Simulation summary

## Cs$_{2}$F$_{5}$Mn in P4/mmm
DFT-r2SCAN results
remark: not the ground state
magnetic moment: 0.5 μB/atom

## Be$_{3}$HgSe$_{4}$ in P$\bar{4}$3m
SevenNet-0 (machine-learned potential) results
longitudinal speed of sound in a polycrystal: 4.276 km/s
transverse speed of sound in a polycrystal: 2.125 km/s
elastic Debye temperature: 259.3 K